Simulation summary

Zr3RhPd2Al3 (P-62m) / DFT-r2SCAN / minimum rhodium–aluminum bond distance d_min: 2.54 angstrom / minimum palladium–aluminum bond distance d_min: 2.69 angstrom / minimum zirconium–palladium bond distance d_min: 2.82 angstrom
NiPd14Ag intermetallic (Amm2, orthorhombic) / DFT-r2SCAN / formation enthalpy: 0.02 eV/atom